DFT results

* YLiTl2I6 (space group Fm-3m, No. 225): LDA formation energy -1.24 eV per atom
* Cd8S5Te3 (space group P3m1): LDA (remark: doubtful: it includes the strain energy of another functional's geometry) formation energy -0.49 eV per atom
* Rb2MnF4 (space group I4/mmm): PBEsol formation energy -2.58 eV per atom
* GeTe3 (space group P4/mmm): PBEsol formation energy 0.02 eV per atom
* InCu2BTeSe3 (space group P1, No. 1): r²SCAN formation energy -0.27 eV per atom
* In2Ga2YLa (space group P-3m1, No. 164): LDA (remark: doubtful: it includes the strain energy of another functional's geometry) formation energy -0.58 eV per atom
* AlTlPAs (space group P3m1, No. 156): WC formation energy -0.11 eV per atom
* InSn2N (space group R3m, No. 160): HSE06 formation energy 0.39 eV per atom
* CaCu2GeS2Te2 (space group Fmm2, No. 42): LDA (remark: doubtful: it includes the strain energy of another functional's geometry) formation energy -0.57 eV per atom
* Cu3AsTe2Se2 (space group C2): PBEsol formation energy -0.05 eV per atom
* Al2GaIn2N5 (space group I-4m2, No. 119): r2SCAN+D3(BJ)-ATM (remark: doubtful: it includes the strain energy of another functional's geometry) formation energy -0.78 eV per atom
* VAlSr2O6 (space group Fm-3m, No. 225): HSE06 formation energy -2.95 eV per atom
* NaAlSe2 (space group R-3m): SCAN formation energy -1.16 eV per atom
* InGaPAs (space group Pmm2): PET-OMAD-S (machine-learned potential) formation energy -0.25 eV per atom
* FeSbS (space group Pmn21, No. 31): PET-OMat-S (machine-learned potential) formation energy -0.27 eV per atom
* Zr3Ba4O10 (space group I4/mmm, No. 139): WC formation energy -3.30 eV per atom
* HfCu2Se3 (space group P21/m, No. 11): PBEsol formation energy -0.70 eV per atom
* Ca2Ba2SbTe2Cl (space group I4/mmm, No. 139): r²SCAN formation energy -1.87 eV per atom
* Si5C3Ge2 (space group I-4m2, No. 119): PET-OMAD-S (machine-learned potential) formation energy 0.15 eV per atom
* Cs2NiPdCoS4 (space group C2/m): N12 formation energy -0.67 eV per atom
* V2Sr2BaO8 (space group R3m, No. 160): r²SCAN formation energy -3.12 eV per atom
* W3Ta2Ti (space group P4/mmm, No. 123): optPBE-vdW formation energy -0.04 eV per atom
* WAlO4 (space group C2/m): PBEsol formation energy -2.58 eV per atom
* TaScP (space group P4/nmm, No. 129): HSE06 (remark: doubtful: it includes the strain energy of another functional's geometry) formation energy -1.04 eV per atom
* Ta2GeC (space group P63/mmc, No. 194): MACE-MPA-0 (machine-learned potential) formation energy -0.52 eV per atom
* Cu3NbMg2 (space group P4/mmm, No. 123): PBEsol formation energy 0.01 eV per atom
* Hg2Na2TeSe (space group C2/m, No. 12): HSE06 (remark: doubtful: it relaxed to a cell whose proportions differ from the given one's by over 8%) formation energy -0.63 eV per atom
* Au2K3I (space group P4/mmm, No. 123): r²SCAN formation energy -0.78 eV per atom
* LiIr2Y2 (space group Immm, No. 71): N12 formation energy -0.54 eV per atom
* ZnAgSc4 (space group P4/mmm, No. 123): LDA (remark: doubtful: it includes the strain energy of another functional's geometry) formation energy -0.16 eV per atom
* InCdPTe (space group R3m, No. 160): PBEsol formation energy -0.24 eV per atom
* HfSc2SrO6 (space group P-3m1, No. 164): r²SCAN formation energy -3.54 eV per atom